{"formula": "cyclic adsorbate cyclo[CH(CH₂CH₃)CH₂CH₂CH₂CH₂] on a Ru(0001) slab", "xc": "optB88-vdW//rev-vdW-DF2", "remark": "the same calculation in rev-vdW-DF2 missed its lab check on binding energies", "free energy of adsorption with harmonic vibrational contributions at 200 °C and 10 Pa [eV]": 0.25, "free energy of adsorption with harmonic vibrational contributions at 300 °C and 10 Pa [eV]": 0.52, "free energy of adsorption with harmonic vibrational contributions at 400 °C and 10 Pa [eV]": 0.77}
{"formula": "amorphous HfO₂ film surface with an areal OH density of 6.7/nm²", "case": "reaction MoF6 → MoF5* + F* (with one of the surface's O pulled off it and onto the Mo in the product's settled form), lateral cell area 1.19 nm², under 10 Pa of gas", "xc": "transition-state theory on r2SCAN+rVV10", "remark": "this method missed its lab check on sticking probabilities; a higher saddle may lie on the way; includes a rearrangement of the surface; one patch of a glass that a learned potential made; other bonds change too", "log10 of the net turnover frequency in s⁻¹ at 150 °C, neglecting competing reactions": 4.2, "log10 of the net turnover frequency in s⁻¹ at 250 °C, neglecting competing reactions": 4.2, "log10 of the net turnover frequency in s⁻¹ at 350 °C, neglecting competing reactions": 4.1, "log10 of the net turnover frequency in s⁻¹ at 450 °C, neglecting competing reactions": 4.1}
{"formula": "gas-phase reaction AlH2(OEt) → AlH(OEt) + H", "xc": "PBE0-D3(BJ)", "reactant Al-H distance to the leaving group [Å]": 1.584, "Wiberg-Mayer bond order to the leaving group (total)": 0.89, "compliance-based force constant of the bond that breaks [N/m]": 211, "q_Bader(LG), reactant (LG = leaving group) [e]": -0.74, "vertical electronic dissociation energy (unrelaxed fragments) [kJ/mol]": 348}
{"formula": "gas-phase reaction TaCl3 → TaCl2 + Cl", "xc": "a collision-limit estimate on CCSD(T)//PBE0-D3(BJ) with Lindemann falloff", "remark": "not checked against measurements; a ground state's spin is unsure; the products need a change of spin", "log10 of an upper bound on the rate constant in s⁻¹ at 300 °C, in 100 Pa of N₂": -27.9}
{"formula": "Sc3Ni4Ge4", "sg": "Immm", "case": "r2SCAN structure, axes a < b < c", "xc": "r2SCAN + Boltzmann transport with a constant mean free path", "remark": "this method missed its lab check; the bands' parts of the mean Hall coefficient nearly cancel, so unequal scattering could change even its sign", "apparent Hall density at T = 295 K based on the magnitude of the average R_H [×10²² cm⁻³]": 6.01, "Hall mobility per nanometre of carrier mean free path (T = 295 K) [cm2/V·s]": 0.453}
{"formula": "CoSi₂", "sg": "Fm-3m", "case": "self-supporting film (orientation (111), thickness 1.84 nm), 18-atomic-layer slab, Si-terminated on both sides, unrelaxed spacing of 0.77 Å to the subsurface Co layer", "xc": "RPBE on rescaled r2SCAN geometries", "remark": "not checked against measurements", "per-atom excess energy E_exc vs. bulk (0 K) [eV atom⁻¹]": 0.117, "effective surface energy γ_eff at 0 K (excess energy per nominal area) [J/m²]": 1.35}
{"formula": "the gas-phase dissociation Ru(C2H4)(CO)⁻ → Ru(CO)⁻ + C2H4", "xc": "ωB97M-V//ωB97X-D3(BJ)", "remark": "not checked against measurements", "ΔE_diss(0 K) [eV]": 1.49}
{"formula": "gas-phase reaction SnH3(NEt2) → SnH3 + NEt2", "xc": "ωB97M(2)//PBE0-D3(BJ)", "remark": "not checked against measurements", "BDE_298 [kJ/mol]": 254.7}
{"formula": "a-AlF₃", "case": "reaction Al* + F* + Al(CH3)3(g) → Al(CH3)* + AlF(CH3)2(g) at a top Al atom (originally bonded to 5 F), 1.39 nm² surface cell", "xc": "rev-vdW-DF2//r2SCAN+rVV10", "remark": "not checked against measurements; one site of one small amorphous model", "reaction energy ΔE for taking up the ligand [eV]": -0.29}
{"formula": "neutral complex [Cd(HO₂)₂(H₂O)₄] in water", "case": "octahedral, singlet, ligand bound by 2 O, protonated at O ×2; ligand, in any protonation state: peroxide", "xc": "ωB97M-V/SMD//B3LYP-D4 with no outer waters", "lowest Wiberg bond order from Cd to the ligand's O": 0.19, "highest Wiberg bond order from Cd to the ligand's O": 0.20, "smallest Wiberg bond order among the Cd–OH2 bonds": 0.07, "maximum Cd–OH₂ Wiberg bond index": 0.08}
{"formula": "w-GaN with Mg at 6.25% of the metal sites and charge-balancing vacancies at 2.08% of the N sites", "case": "stress-free, single Ga₄₅Mg₃N₄₇ special quasirandom structure, collective polarization reversal through the hexagonal-BN-like intermediate", "xc": "r2SCAN", "ferroelectric polarization P_s along c, half of the total reversal 2P_s [μC/cm2]": 129.2}
{"formula": "β-Si₃N₄(0001) surface terminated with 6.0 OH nm⁻² and 6.0 NH nm⁻²", "case": "tetrakis(dimethylamido)hafnium adsorbed on a full inhibitor layer of bis(dimethylamino)dimethylsilane (bound by SiMe2(NMe2)2 + H* → SiC4H12N* + C2H7N; 2.0 per nm²), less one molecule per cell,, 1.50 nm² supercell", "xc": "ωB97M-V//r2SCAN+rVV10", "remark": "not checked against measurements; the slab has a lower form", "ΔE_ads for the molecularly adsorbed state (negative = stable) [eV]": -1.20}